DFT results

Calculations on Cs2HfTe3O12 (01-12) [R-3m] with r²SCAN yield an E_vac − E_VBM of 5.97 eV. With r²SCAN, we obtain for the (110) surface of In2Ge2O7 [Fd-3m] an E_vac − E_VBM of 6.80 eV. With r²SCAN, we obtain for La3AlO6 (110) [Cmc2_1] an E_vac − E_VBM of 4.77 eV. With r²SCAN, we obtain for BaCu2Ge (101) [Pmmn] an E_vac − E_VBM of 3.18 eV. Calculations on the (001) surface of Zn2Sn2Sb3N [C2] with r²SCAN yield an E_vac − E_VBM of 4.56 eV. With r²SCAN, we obtain for RbFe2Te3 (010) [Cmcm] an E_vac − E_VBM of 4.59 eV. With r²SCAN, we obtain for beta-thorium silicate (011) an E_vac − E_VBM of 7.22 eV. Calculations on ordered Mg0.2Zn0.8Se (120) [I-4] with r²SCAN yield an E_vac − E_VBM of 6.07 eV.